DFT results

- Ca2IrRh3 (R-3m), neutral V(Rh) center, vs. pure elements, 24 atoms/cell: SevenNet-l3i5 (machine-learned potential) E_form 1.52 eV
- tetradymite-type Sb2SeTe2, Ge(Sb) center, site fraction 1/14: rVV10 substitution energy 0.33 eV
- Sr4Ca6PdIr3 (P1): DFT-LDA density of states within about 0.4 eV of the Fermi energy 0.468 states/eV per atom
- InRhO3 (Pnma), (001) surface, 5.3 Å film: HSE03 computed minimum vertical band gap 1.872 eV
- Al7P3As4 (P1), Ge substituting for As (site 4 of 4), 1 in 8: DFT (PBEsol) computed largest energy gap near the Fermi level 0.781 eV, computed energy separation between the highest filled and lowest empty states 0.000 eV
- Li4SnSiS6 (P1): DFT (r2SCAN) formation energy referenced to the Cc phases of Li2SiS3 and Li2SnS3 2.791 meV/atom
- RuPtNi2Al4 (P4mm): DFT (r2SCAN) atomic volume 12.8 Å3/atom
- Co2NiSi3 (P-3m1), (10-10) facet, 13.5 Å thick film: hybrid DFT (HSE06) (remark: doubtful: it includes the strain energy of another functional's geometry) specific surface energy 1.38 J/m²
- uranium monosilicide (Pnma), (010) facet, 3.5 Å thick film: DFT (PBEsol) density of states within about 0.2 eV of the Fermi energy 1.954 states/eV per atom, spin polarization ratio near the Fermi energy 66.90 %
- RuAgO4 (I41/a): DFT (PBEsol) computed band-gap energy 0.00 eV
- CaHf4Zn5 (P4/mmm), (110) facet, 9.4 Å thick film: hybrid DFT (HSE06) (remark: doubtful: it includes the strain energy of another functional's geometry) specific surface energy 1.49 J/m²
- Sc3SiN (P4/mbm): PET-OMAD-S (machine-learned potential) atomic volume 15.8 Å3/atom